Within r²SCAN with HSE06 band edges, Ta on Zr's site in SrZrF6 (space group Cmme) is found to have an emission width at 300 K (hole capture at charge 0) of 0.80 eV.